[r2SCAN] Hf6Zn5CoN2 (No. 166), far pair: d_min(Co–Co) = 5.278 Å